DFT results

short-circuited TiN(111)/Hf0.5Zr0.5O2(001)/TiN(111) capacitor with a polar Pca2_1 film and Ti-terminated electrodes, 8 cation planes thick, ordered alloy, rock-salt TiN strained to fit the film, abrupt single-domain model, polarization counted from cubic fluorite, polarized from bottom to top, with one added O atom in the top electrode, one per 79 Å², neutral cell by spin-polarized r2SCAN+rVV10 on geometries relaxed without spin (remark: not checked against measurements; an electrode reconstructed; the defect may be spread over several sites; the film became distorted at an interface) -> formation energy of the inserted oxygen atom relative to O2 at 0 K, uncorrected -5.02 eV
orthorhombic (Pca2_1) Hf0.5Zr0.5O2(111) ferroelectric capacitor with Ru(0001) electrodes at zero bias, 6 cation planes thick, ordered alloy, hcp Ru strained to fit the film, abrupt single-domain model, polarization counted from cubic fluorite, polarized from bottom to top, with one added O atom just under cation plane 3 from the bottom (by its place in the cubic fluorite), one per 45 Å², neutral cell by r2SCAN+rVV10 (remark: not checked against measurements; the defect may be spread over several sites; includes a change in the film far from the defect; includes a slide or shear of the stack; includes the electrode's rearranging) -> formation energy of the inserted oxygen atom relative to O2 at 0 K, uncorrected -1.86 eV